Q: What does DFT-HSE06 give for the (010) surface of Pb3SnS4 (P21/m) (4.1 Å film)?
A: The ionisation energy is 5.21 eV.

Q: What does DFT (LDA) give for an atomically thin sheet of V2CdBr6 (vanadium cadmium bromide)?
A: The ionisation energy is 4.76 eV.

Task: estimate the mBEEF result for the (010) surface of Ga2AlNAs2 (Cm) (5.6 Å film).
Answer: ionisation energy 5.56 eV

Task: estimate the DFT-PBEsol result for the tetragonal magnesium acetylide(1 0 0) surface (P4_2/mnm) (11.8 Å thick film).
Answer: ionisation energy 6.14 eV

Task: estimate the DFT-r2SCAN result for the orthorhombic Zn5S3Se2(1 0 0) surface (Imm2) (3.9 Å thick film).
Answer: ionisation energy 6.22 eV

Q: What does DFT-HSE06 give for an atomically thin sheet of In4Te3S (remark: doubtful)?
A: The ionisation energy is 6.09 eV.

Q: What does DFT (LDA) give for the rock salt strontium polonide(0 0 1) surface (10.1 Å thick film)?
A: The ionisation energy is 4.89 eV.

Task: estimate the MS1 result for the monoclinic silver tellurite(0 0 1) surface (P2_1/c) (10.8 Å thick film).
Answer: ionisation energy 4.89 eV

Task: estimate the HSE06+D3(BJ) result for an atomically thin sheet of monoclinic Mo2ZrSe4Te2 (Cm) (number of layers: 1) (remark: doubtful).
Answer: ionisation energy 5.25 eV

Task: estimate the DFT-HSE06 result for the monoclinic Sr5N2S2(0 1 0) surface (C2/m) (7.3 Å thick film).
Answer: ionisation energy 3.34 eV

Q: What does mTASK give for an atomically thin sheet of rhombohedral Bi2S2Te (R3m) (2L) (remark: doubtful)?
A: The ionisation energy is 6.43 eV.

Task: estimate the WC result for the tetragonal Hg2SeTe(1 1 0) surface (I-42d) (9.0 Å thick film).
Answer: ionisation energy 5.22 eV

Q: What does DFT (LDA) give for the (010) surface of CsPdTe (C2/m) (4.6 Å film)?
A: The ionisation energy is 3.34 eV.

Task: estimate the r²SCAN+D3(BJ) result for an atomically thin sheet of trigonal InSiTe3 (P-31m) (2L).
Answer: ionisation energy 5.41 eV

Q: What does DFT-PBEsol give for an atomically thin sheet of SiAsS?
A: The ionisation energy is 5.68 eV.

Q: What does HISS give for an atomically thin sheet of monoclinic ZrHfSSe3 (Cm) (3L) (remark: doubtful)?
A: The ionisation energy is 6.63 eV.

Task: estimate the DFT-PBEsol result for a (11-20) slab of rhombohedral Na4AgI5 (sodium silver iodide) (R-3m) (8.9 Å thick film).
Answer: ionisation energy 5.31 eV

Q: What does HISS give for a (11-20) slab of rhombohedral FrRuF6 (francium ruthenium fluoride) (R-3m) (4.1 Å thick film)?
A: The ionisation energy is 10.37 eV.

Task: estimate the DFT-PBEsol result for the (110) surface of CaCuAs (I41md) (4.3 Å film).
Answer: ionisation energy 3.92 eV

Q: What does DFT-r2SCAN give for the (11-20) surface of RbLuO2 (P63/mmc) (8.5 Å film)?
A: The ionisation energy is 2.94 eV.

Q: What does DFT-HSE06 give for a (0 0 1) slab of monoclinic Na2TiO3 (sodium titanium oxide) (C2/c) (7.5 Å thick film)?
A: The ionisation energy is 6.03 eV.

Task: estimate the HISS result for the (100) surface of MgAg2TiSe4 (I-4) (11.8 Å film).
Answer: ionisation energy 6.82 eV

Q: What does DFT-HSE06 give for the monoclinic Cs3BAs2(1 1 0) surface (C2/c) (6.7 Å thick film)?
A: The ionisation energy is 2.62 eV.

Q: What does MVS give for an atomically thin sheet of triclinic rhenium ditelluride (P-1) (2L)?
A: The ionisation energy is 4.96 eV.